When lead mercury zinc sulfide (Pb3Hg2ZnS6) in P3m1, #156 is calculated with DFT (LDA), the V/N is 27 Å3/atom.
When BaIn2Ga2 in I4/mmm (+3.6% biaxial strain in the (110) plane) is calculated with DFT-PBEsol, the V/N is 26 Å3/atom.